Calculated properties

SiSSe [Ima2], at 2 GPa
functional: r2SCAN+D3(BJ)
atomic volume: 24 Å3/atom